Simulation summary

## Au₃CuPd₂Sn₆ (space group P3̄m1), (101̄0) slab, film 10.9 angstroms in thickness
GGA-PBEsol results
workfunction: 4.3 eV

## Rh₄ScZnZr₂ (space group R3̄m), (112̄0) slab, film 6.7 angstroms in thickness
HSE results
workfunction: 4.1 eV